Simulation summary

Task: estimate the LC-ωPBE-D3(BJ)/SMD//B3LYP-D4 result for the aqueous cleavage of the B-O bond of BF2-OSi(OH)3 (a cluster model of borosilicate glass) by two HF (3 further explicit waters, etchant at 1 mol/L, its parts already together, associative path) (remark: this method missed its lab check; in ωB97M-V/SMD it lies below a neighboring minimum, so is no barrier from that side).
Answer: G_rel of the 2nd TS (2 H transfers, T = 25 °C, zero at isolated reactants) -27.3 kJ/mol